Compound  Symmetry  measured  Functional  Remark  K/G  Longitudinal wave velocity [km/s]  Transverse sound velocity [km/s]  Average speed of sound [km/s]  Θ_D [K]  κ_min [W m-1 K-1]
Sr2Zn4InGa3  P-4m2  -  r2SCAN  metallic, and in good metals electrons carry most of the heat  1.57  4.19  2.46  2.73  295  0.67
tetragonal Zr4AgAu  P4/mmm, No. 123  -  r2SCAN  metallic, and in good metals electrons carry most of the heat  2.62  4.49  2.26  2.54  273  0.65
orthorhombic Sr4MgSi2N6  Fddd, No. 70  -  r2SCAN  -  1.99  6.06  3.32  3.70  443  1.1
Y5ON4  Immm  -  r2SCAN  metallic, and in good metals electrons carry most of the heat  1.37  7.47  4.55  5.02  614  1.6
triclinic Co2Ti3Sb(PO4)6  P1, No. 1  -  r2SCAN+U  -  2.41  6.96  3.60  4.03  519  1.5
orthorhombic BaLaAg10  Pmmm, No. 47  -  r2SCAN  metallic, and in good metals electrons carry most of the heat  3.26  3.42  1.60  1.80  191  0.47
Cs2SnO12H6  P-3  -  r2SCAN+rVV10  -  2.01  3.53  1.93  2.15  282  0.80
NaMo6Cl13  P-1  -  r2SCAN+U+rVV10  -  1.74  2.92  1.67  1.85  192  0.42
tetragonal La2Ni4ZnGe3  P-4m2, No. 115  -  r2SCAN  metallic, and in good metals electrons carry most of the heat  3.10  4.66  2.21  2.49  288  0.76
monoclinic La6Sb2As3Te  C2/m, No. 12  -  r2SCAN+rVV10  metallic, and in good metals electrons carry most of the heat  1.70  4.34  2.49  2.76  260  0.52
monoclinic Y3Zn2Ge4  C2/m, No. 12  -  r2SCAN  metallic, and in good metals electrons carry most of the heat  1.83  4.77  2.68  2.98  326  0.76
orthorhombic Ta2O5  Pbam, No. 55  Ta2O5 (phase not stated): longitudinal speed of sound 4.8 km/s (textured polycrystalline sputtered film), transverse speed of sound 2.6 km/s (textured polycrystalline sputtered film)  r2SCAN  -  1.02  2.94  1.91  2.10  242  0.56